[HSE06 ΔSCF on r2SCAN geometries] a-InGaZnO₄ (low density, 5.24 g/cc), In atom (neighbours O at 2.04, 2.09, 2.16, 2.21, 2.38 and 2.43 Å; nearest metal Ga at 3.07 Å), defect-free, melt-quenched sample 7 (remark: not checked against measurements; a learned potential made the glass): In 3d XPS binding energy shift vs. the mean over In atoms in the defect-free film = -0.16 eV
[r2SCAN ΔSCF] amorphous indium-gallium oxide (1:2 In:Ga), In atom (with a share of the trapped electrons; neighbours O at 2.04, 2.11, 2.18 and 2.35 Å; nearest metal In at 2.94 Å; 2.14 Å from the defect) at an O vacancy (charge 0; the missing O was bonded to 4 In; nearest metals In at 1.9 Å, In at 2.1 Å, In at 2.2 Å, Ga at 3.3 Å and In at 3.6 Å) (remark: not checked against measurements; a learned potential made the glass): In 3d XPS binding energy shift vs. the mean over In atoms in the defect-free film = -0.26 eV
[r2SCAN ΔSCF] amorphous In-Ga-Zn oxide (In:Ga:Zn = 4:1:1), In atom (with a share of the trapped electrons; neighbours O at 2.09, 2.18, 2.19 and 2.43 Å; nearest metal Zn at 2.64 Å; 1.78 Å from the defect) at an O vacancy holding one H (charge -1; as H on metal; the missing O was bonded to 2 In, 1 Ga and 1 Zn; nearest metals Zn at 1.8 Å, In at 1.8 Å, Zn at 2.5 Å, In at 2.7 Å and In at 3.5 Å) (remark: not checked against measurements; a learned potential made the glass; it may ionize in a larger cell; metals trap two of the electrons, and in HSE06 such forms are almost never as stable as charge +1; without the cell's charged background, about 0.2 eV higher per unit of positive charge): In 3d XPS binding energy shift vs. the mean over In atoms in the defect-free film = -0.50 eV
[LAK ΔSCF on r2SCAN geometries] a-In–Ga–Zn–O with cation ratio In:Ga:Zn = 1:3:2, In atom (with a share of the trapped electrons; neighbours O at 2.14, 2.20 and 2.23 Å; nearest metal Ga at 2.60 Å; 2.33 Å from the defect) at an O vacancy holding one H (charge -1; as H on metal; the missing O was bonded to 1 In, 1 Ga and 1 Zn; nearest metals Zn at 1.8 Å, In at 2.3 Å, Ga at 2.8 Å, Zn at 3.2 Å and Ga at 3.5 Å) (remark: not checked against measurements; a learned potential made the glass; metals trap two of the electrons, and in HSE06 such forms are almost never as stable as charge +1; includes a lasting rearrangement of the glass; without the cell's charged background, about 0.2 eV higher per unit of positive charge): In 3d XPS binding energy shift vs. the mean over In atoms in the defect-free film = -0.16 eV
[HSE06 ΔSCF on r2SCAN geometries] amorphous indium-gallium oxide (2:1 In:Ga), In atom (with a share of the trapped electrons; neighbours O at 2.11, 2.17, 2.33, 2.37 and 2.44 Å; nearest metal Ga at 2.60 Å; 2.51 Å from the defect) at interstitial H (charge -1; as a hydroxyl; nearest metals In at 2.4 Å, In at 2.5 Å, In at 2.6 Å, Ga at 2.8 Å and In at 3.1 Å) (remark: not checked against measurements; a learned potential made the glass; the structure isn't a minimum in HSE06; it may ionize in a larger cell; metals trap two of the electrons, and in HSE06 such forms are almost never as stable as charge +1; without the cell's charged background, about 0.2 eV higher per unit of positive charge): In 3d XPS binding energy shift vs. the mean over In atoms in the defect-free film = -0.85 eV
[HSE06 ΔSCF on r2SCAN geometries] amorphous indium-gallium oxide (1:1 In:Ga), In atom (with a share of the trapped electrons; neighbours O at 2.11, 2.17, 2.17, 2.37 and 2.41 Å; nearest metal In at 2.70 Å; 3.04 Å from the defect) at interstitial H (charge -1; as a hydroxyl; nearest metals In at 2.6 Å, In at 2.7 Å, Ga at 2.8 Å, In at 2.8 Å and In at 3.0 Å) (remark: not checked against measurements; a learned potential made the glass; the structure isn't a minimum in HSE06; metals trap two of the electrons, and in HSE06 such forms are almost never as stable as charge +1; includes a lasting rearrangement of the glass; without the cell's charged background, about 0.2 eV higher per unit of positive charge): In 3d XPS binding energy shift vs. the mean over In atoms in the defect-free film = -0.73 eV
[LAK ΔSCF on r2SCAN geometries] amorphous indium-zinc oxide (1:3 In:Zn), In atom (with a share of the trapped electrons; neighbours O at 2.18, 2.21, 2.24 and 2.30 Å; nearest metal Zn at 2.70 Å; 3.6 Å from the defect) at interstitial H (charge -1; as a hydroxyl; nearest metals Zn at 2.3 Å, Zn at 2.4 Å, Zn at 2.5 Å, Zn at 2.7 Å and Zn at 2.9 Å) (remark: not checked against measurements; a learned potential made the glass; it may ionize in a larger cell; metals trap two of the electrons, and in HSE06 such forms are almost never as stable as charge +1; includes a lasting rearrangement of the glass; without the cell's charged background, about 0.2 eV higher per unit of positive charge): In 3d XPS binding energy shift vs. the mean over In atoms in the defect-free film = -0.62 eV
[HSE06 ΔSCF on r2SCAN geometries] amorphous In-Ga-Zn oxide (In:Ga:Zn = 2:1:1), In atom (with a share of the trapped electrons; neighbours O at 2.10, 2.11, 2.13 and 2.54 Å; nearest metal In at 2.98 Å; 1.7 Å from the defect) at an O vacancy (charge 0; the missing O was bonded to 4 In; nearest metals In at 1.7 Å, In at 1.9 Å, In at 2.4 Å, In at 2.7 Å and In at 3.6 Å) (remark: not checked against measurements; a learned potential made the glass): In 3d XPS binding energy shift vs. the mean over In atoms in the defect-free film = -0.37 eV
[r2SCAN ΔSCF] amorphous indium-zinc oxide (1:1 In:Zn), In atom (with a share of the trapped electrons; neighbours O at 2.10, 2.13, 2.19 and 2.21 Å; nearest metal Zn at 2.91 Å; 2.13 Å from the defect) at an O vacancy holding one H (charge -1; as H on metal; the missing O was bonded to 4 In; nearest metals In at 1.9 Å, In at 2.1 Å, In at 2.3 Å, In at 2.6 Å and Zn at 3.1 Å) (remark: not checked against measurements; a learned potential made the glass; it may ionize in a larger cell; metals trap two of the electrons, and in HSE06 such forms are almost never as stable as charge +1; without the cell's charged background, about 0.2 eV higher per unit of positive charge): In 3d XPS binding energy shift vs. the mean over In atoms in the defect-free film = -0.10 eV
[HSE06 ΔSCF on r2SCAN geometries] a-In–Ga–Zn–O with cation ratio In:Ga:Zn = 4:2:3, In atom (with a share of the trapped electrons; neighbours O at 2.07, 2.09, 2.13 and 2.61 Å; nearest metal In at 2.75 Å; 3.02 Å from the defect) at interstitial H (charge -1; as a hydroxyl; nearest metals In at 2.6 Å, In at 2.7 Å, In at 3.0 Å, Zn at 3.0 Å and In at 3.2 Å) (remark: not checked against measurements; a learned potential made the glass; metals trap two of the electrons, and in HSE06 such forms are almost never as stable as charge +1; without the cell's charged background, about 0.2 eV higher per unit of positive charge): In 3d XPS binding energy shift vs. the mean over In atoms in the defect-free film = -0.58 eV
[LAK ΔSCF on r2SCAN geometries] a-In–Ga–Zn–O with cation ratio In:Ga:Zn = 3:2:1, In atom (neighbours O at 2.01, 2.05, 2.10, 2.15, 2.40 and 2.63 Å; nearest metal Ga at 2.94 Å; 3.39 Å from the defect) at interstitial H (charge +1; as a hydroxyl; nearest metals Zn at 2.4 Å, Ga at 2.5 Å, In at 2.6 Å, In at 2.9 Å and Ga at 3.0 Å) (remark: not checked against measurements; a learned potential made the glass; without the cell's charged background, about 0.2 eV higher per unit of positive charge): In 3d XPS binding energy shift vs. the mean over In atoms in the defect-free film = 0.16 eV
[LAK ΔSCF on r2SCAN geometries] In₂O₃ in the amorphous phase, nearest metal to an H on metal at an O vacancy holding two H (charge 0) (remark: not checked against measurements; a learned potential made the glass; some sites aren't minima in HSE06; some sites include a lasting rearrangement of the glass): site-averaged In 3d CLS (8 In sites, site BE minus mean In BE in the defect-free film) = 0.20 eV, In 3d XPS binding-energy shift from the element's average in the defect-free film (lowest of 8 sites occupied by In) = -0.32 eV, E_b(In 3d, highest of 8 In sites) − E_b(In 3d, defect-free film mean) = 0.57 eV, In 3d ΔBE spread (1σ over the 8 selected sites that are In) = 0.29 eV
[LAK ΔSCF on r2SCAN geometries] amorphous indium-zinc oxide (2:1 In:Zn), In atom (neighbours O at 2.05, 2.15, 2.17 and 2.24 Å; H at 1.92 Å; nearest metal In at 3.11 Å; 1.92 Å from the defect) at an O vacancy holding one H (charge -1; as H on metal; the missing O was bonded to 3 In; nearest metals In at 2.0 Å, In at 2.0 Å, In at 2.2 Å, In at 3.3 Å and In at 3.8 Å) (remark: not checked against measurements; a learned potential made the glass; the structure isn't a minimum in HSE06; it may ionize in a larger cell; metals trap two of the electrons, and in HSE06 such forms are almost never as stable as charge +1; includes a lasting rearrangement of the glass; without the cell's charged background, about 0.2 eV higher per unit of positive charge): In 3d XPS binding energy shift vs. the mean over In atoms in the defect-free film = 0.03 eV
[r2SCAN ΔSCF] a-In–Ga–Zn–O with cation ratio In:Ga:Zn = 1:1:4, In atom (with a share of the trapped electrons; neighbours O at 2.17, 2.19, 2.20 and 2.42 Å; nearest metal Ga at 3.16 Å; 1.92 Å from the defect) at an O vacancy (charge 0; the missing O was bonded to 1 In, 1 Ga and 1 Zn; nearest metals In at 1.9 Å, Zn at 2.0 Å, Ga at 2.0 Å, Zn at 3.2 Å and Zn at 3.3 Å) (remark: not checked against measurements; a learned potential made the glass; it may ionize in a larger cell): In 3d XPS binding energy shift vs. the mean over In atoms in the defect-free film = -0.82 eV
[LAK ΔSCF on r2SCAN geometries] a-In–Ga–Zn–O with cation ratio In:Ga:Zn = 3:1:1, In atom (with a share of the trapped electrons; neighbours O at 2.04, 2.15, 2.19 and 2.53 Å; nearest metal Ga at 2.67 Å; 2.87 Å from the defect) at an O vacancy holding one H (charge -1; as H on metal; the missing O was bonded to 3 In and 1 Ga; nearest metals Ga at 1.7 Å, In at 2.4 Å, In at 2.6 Å, In at 2.9 Å and In at 3.4 Å) (remark: not checked against measurements; a learned potential made the glass; it may ionize in a larger cell; metals trap two of the electrons, and in HSE06 such forms are almost never as stable as charge +1; includes a lasting rearrangement of the glass; without the cell's charged background, about 0.2 eV higher per unit of positive charge): In 3d XPS binding energy shift vs. the mean over In atoms in the defect-free film = -0.58 eV
[LAK ΔSCF on r2SCAN geometries] a-In–Ga–Zn–O with cation ratio In:Ga:Zn = 1:1:2, In atom (neighbours O at 2.05, 2.14, 2.19, 2.22, 2.25 and 2.36 Å; nearest metal Zn at 3.01 Å; 2.95 Å from the defect) at interstitial H (charge +1; as a hydroxyl; nearest metals Zn at 2.4 Å, Zn at 2.6 Å, Zn at 2.9 Å, In at 2.9 Å and In at 3.4 Å) (remark: not checked against measurements; a learned potential made the glass; without the cell's charged background, about 0.2 eV higher per unit of positive charge): In 3d XPS binding energy shift vs. the mean over In atoms in the defect-free film = 0.24 eV
[r2SCAN ΔSCF] amorphous indium-gallium oxide (3:1 In:Ga), In atom (with a share of the trapped electrons; neighbours O at 2.13, 2.21, 2.29 and 2.49 Å; nearest metal In at 2.88 Å; 2.21 Å from the defect) at an O vacancy (charge 0; the missing O was bonded to 3 In and 1 Ga; nearest metals In at 1.9 Å, In at 2.2 Å, In at 2.5 Å, Ga at 3.1 Å and Ga at 3.5 Å) (remark: not checked against measurements; a learned potential made the glass; it may ionize in a larger cell; includes a lasting rearrangement of the glass): In 3d XPS binding energy shift vs. the mean over In atoms in the defect-free film = -0.44 eV
[r2SCAN ΔSCF] amorphous In-Ga-Zn oxide (In:Ga:Zn = 10:1:1), In atom (with a share of the trapped electrons; neighbours O at 2.12, 2.13, 2.15 and 2.35 Å; nearest metal Zn at 3.00 Å; 2.68 Å from the defect) at interstitial H (charge -1; as a hydroxyl; nearest metals In at 2.6 Å, In at 2.7 Å, In at 2.7 Å, In at 2.8 Å and In at 2.9 Å) (remark: not checked against measurements; a learned potential made the glass; it may ionize in a larger cell; metals trap two of the electrons, and in HSE06 such forms are almost never as stable as charge +1; without the cell's charged background, about 0.2 eV higher per unit of positive charge): In 3d XPS binding energy shift vs. the mean over In atoms in the defect-free film = -0.09 eV
[r2SCAN ΔSCF] a-In–Ga–Zn–O with cation ratio In:Ga:Zn = 5:1:6, In atom (neighbours O at 2.01, 2.04, 2.12 and 2.31 Å; nearest metal Zn at 3.07 Å; 2.22 Å from the defect) at an O vacancy (charge +2; the missing O was bonded to 2 In and 1 Ga; nearest metals In at 2.2 Å, Ga at 2.5 Å, Zn at 3.2 Å, Zn at 3.3 Å and In at 3.3 Å) (remark: not checked against measurements; a learned potential made the glass; includes a lasting rearrangement of the glass; without the cell's charged background, about 0.2 eV higher per unit of positive charge): In 3d XPS binding energy shift vs. the mean over In atoms in the defect-free film = 0.52 eV
[r2SCAN ΔSCF] a-In–Ga–Zn–O with cation ratio In:Ga:Zn = 3:1:2, metal with a share of the trapped electrons at interstitial H (charge -1; with two electrons trapped on metals) (remark: not checked against measurements; a learned potential made the glass; without the cell's charged background, about 0.2 eV higher per unit of positive charge; most sites may ionize in a larger cell; some sites aren't minima in HSE06; some sites include a lasting rearrangement of the glass; most sites are probably less stable than at charge +1): site-averaged In 3d CLS (28 In sites, site BE minus mean In BE in the defect-free film) = -0.42 eV, In 3d XPS binding-energy shift from the element's average in the defect-free film (lowest of 28 sites occupied by In) = -1.15 eV, E_b(In 3d, highest of 28 In sites) − E_b(In 3d, defect-free film mean) = 0.01 eV, In 3d BE shift vs. the defect-free film's In mean (average of the 10 sites with 3 O as bonded neighbors) = -0.46 eV, In 3d BE shift vs. the defect-free film's In mean (average of the 12 sites with 4 O as bonded neighbors) = -0.38 eV, In 3d BE shift vs. the defect-free film's In mean (average of the 6 sites with 5 O as bonded neighbors) = -0.44 eV
[PBEsol ΔSCF on HSE06 geometries] bilayer of a-Al₂O₃ on top of a-In₃GaZn₂O₈, In atom (bonded to 4 O at 2.03 to 2.12 Å; 3.5 Å from the defect's centre; 4.9 Å into the amorphous In3GaZn2O8 from the interface) at an O vacancy with added 2 H (charge +2; 2.0 Å into the amorphous In3GaZn2O8 from the interface) in a stack (remark: atoms' shifts narrowly missed their lab check; one small model of the interface; includes a wider rearrangement of the stack; the passivant doesn't stay bonded at the defect): E_B(In 3d, with defect) − E_B(In 3d, same atom without defect) = 0.89 eV, In 3d initial-state shift referenced to the same atom without the defect = 1.14 eV, final-state contribution to the In 3d core-level shift relative to the same atom without the defect = -0.25 eV
[r2SCAN ΔSCF on HSE06 geometries] bilayer of a-Al₂O₃ on top of a-InGaZnO₄, In atom (bonded to 3 O at 2.11 to 2.31 Å and 1 Al at 2.87 Å; 2.0 Å from the defect's centre; 0.9 Å into the amorphous InGaZnO4 from the interface) at an O vacancy (charge 0; 0.4 Å into the amorphous Al2O3 from the interface) in a stack (remark: atoms' shifts narrowly missed their lab check; one small model of the interface; includes a wider rearrangement of the stack): In 3d BE shift (reference: mean peak position inside the amorphous InGaZnO₄, defect absent) = -0.19 eV
[r2SCAN ΔSCF] amorphous indium-zinc oxide (1:2 In:Zn), In atom (with a share of the trapped electrons; neighbours O at 2.14, 2.16, 2.21 and 2.21 Å; H at 2.37 Å; nearest metal In at 3.00 Å; 2.37 Å from the defect) at an O vacancy holding one H (charge -1; as H on metal; the missing O was bonded to 2 In and 2 Zn; nearest metals Zn at 1.9 Å, Zn at 2.0 Å, In at 2.2 Å, In at 2.4 Å and Zn at 3.3 Å) (remark: not checked against measurements; a learned potential made the glass; it may ionize in a larger cell; metals trap two of the electrons, and in HSE06 such forms are almost never as stable as charge +1; without the cell's charged background, about 0.2 eV higher per unit of positive charge): In 3d XPS binding energy shift vs. the mean over In atoms in the defect-free film = -0.32 eV
[LAK ΔSCF on r2SCAN geometries] a-In–Ga–Zn–O with cation ratio In:Ga:Zn = 1:3:6, In atom (with a share of the trapped electrons; neighbours O at 2.18, 2.22, 2.28 and 2.28 Å; nearest metal Zn at 2.94 Å; 2.71 Å from the defect) at interstitial H (charge -1; as a hydroxyl; nearest metals Zn at 2.4 Å, Zn at 2.4 Å, Zn at 2.6 Å, Zn at 2.7 Å and In at 2.7 Å) (remark: not checked against measurements; a learned potential made the glass; it may ionize in a larger cell; metals trap two of the electrons, and in HSE06 such forms are almost never as stable as charge +1; without the cell's charged background, about 0.2 eV higher per unit of positive charge): In 3d XPS binding energy shift vs. the mean over In atoms in the defect-free film = -0.76 eV
[HSE06 ΔSCF on r2SCAN geometries] amorphous In-Zn oxide (In:Zn = 1:5), In atom (with a share of the trapped electrons; neighbours O at 2.20, 2.20, 2.25 and 2.46 Å; nearest metal Zn at 2.85 Å; 3.07 Å from the defect) at interstitial H (charge -1; as a hydroxyl; nearest metals Zn at 2.3 Å, Zn at 2.4 Å, Zn at 2.4 Å, Zn at 2.5 Å and In at 2.8 Å) (remark: not checked against measurements; a learned potential made the glass; it may ionize in a larger cell; metals trap two of the electrons, and in HSE06 such forms are almost never as stable as charge +1; without the cell's charged background, about 0.2 eV higher per unit of positive charge): In 3d XPS binding energy shift vs. the mean over In atoms in the defect-free film = -0.54 eV
[HSE06 ΔSCF] amorphous SiO2 on amorphous InGaZnO4 (model 2), In atom (bonded to 6 O at 2.09 to 2.42 Å; 6.1 Å into the amorphous InGaZnO4 from the interface) in a stack (remark: atoms' shifts narrowly missed their lab check; one small model of the interface): indium 3d binding energy minus its average over the interior of the amorphous InGaZnO₄ layer = 0.44 eV